DFT results

* indium zinc oxide (amorphous, 2 In per 1 Zn), In atom (bonded to 6 O; 3.99 Å from the defect) at an O vacancy holding one H (charge +1; as H on metal; the missing O was bonded to 3 In; nearest metals In at 2.1 Å, In at 2.2 Å, In at 2.5 Å, Zn at 3.1 Å and Zn at 3.1 Å): LAK on r²SCAN geometries (remark: such values missed their lab check, which had only other elements; a learned potential made the glass) indium-115 quadrupolar coupling C_Q -239 MHz
* indium gallium oxide (amorphous, 2 In per 1 Ga), In atom (bonded to 5 O and 1 H; to 6 O without the defect; 2.07 Å from the defect) at an O vacancy holding one H (charge -1; as H on metal; the missing O was bonded to 3 In and 1 Ga; nearest metals In at 1.9 Å, Ga at 2.1 Å, In at 2.1 Å, In at 2.6 Å and In at 3.3 Å): DFT-r2SCAN (remark: such values missed their lab check, which had only other elements; a learned potential made the glass; the structure isn't a minimum in HSE06; it may ionize in a larger cell; metals trap two of the electrons, and in HSE06 such forms are almost never as stable as charge +1) indium-115 quadrupolar coupling C_Q -203 MHz, asymmetry η$_{Q}$ of the quadrupole coupling tensor 0.07
* indium zinc oxide (amorphous, 5 In per 1 Zn), In atom (bonded to 5 O; 3.09 Å from the defect) at interstitial H (charge +1; as a hydroxyl; nearest metals Zn at 2.5 Å, Zn at 2.5 Å, In at 2.7 Å, In at 2.7 Å and In at 2.8 Å): HSE06 on r²SCAN geometries (remark: such values missed their lab check, which had only other elements; a learned potential made the glass) indium-115 quadrupolar coupling C_Q -261 MHz
* amorphous phase of In-Ga-Zn-O with 3:1:1 cation stoichiometry, In atom (bonded to 6 O; 2.70 Å from the defect) at interstitial H (charge -1; as a hydroxyl; nearest metals In at 2.7 Å, In at 2.7 Å, In at 2.7 Å, In at 2.8 Å and Ga at 3.1 Å): LAK on r²SCAN geometries (remark: such values missed their lab check, which had only other elements; a learned potential made the glass; metals trap two of the electrons, and in HSE06 such forms are almost never as stable as charge +1; includes a lasting rearrangement of the glass) indium-115 quadrupolar coupling C_Q 136 MHz
* amorphous In-Ga oxide (In:Ga = 3:1), In atom (bonded to 5 O; to 6 O without the defect; 3.36 Å from the defect) at an O vacancy holding two H (charge 0; as two H on metals; the missing O was bonded to 2 In and 2 Ga; nearest metals Ga at 1.8 Å, In at 2.3 Å, Ga at 2.5 Å, In at 2.6 Å and Ga at 3.5 Å): HSE06 on r²SCAN geometries (remark: such values missed their lab check, which had only other elements; a learned potential made the glass) indium-115 quadrupolar coupling C_Q 291 MHz
* In$_{2}$O$_{3}$ in the amorphous phase, In atom (bonded to 5 O at 2.10 to 2.22 Å), quenched structure 7, no defects: LAK on r²SCAN geometries (remark: such values missed their lab check, which had only other elements; a learned potential made the glass) indium-115 quadrupolar coupling C_Q -152 MHz
* indium gallium oxide (amorphous, 1 In per 1 Ga), In atom (bonded to 6 O; 3.66 Å from the defect) at an O vacancy holding two H (charge 0; as two H on metals; the missing O was bonded to 3 In and 1 Ga; nearest metals In at 1.9 Å, In at 2.1 Å, Ga at 2.4 Å, In at 2.5 Å and In at 3.9 Å): LAK on r²SCAN geometries (remark: such values missed their lab check, which had only other elements; a learned potential made the glass) indium-115 quadrupolar coupling C_Q -80 MHz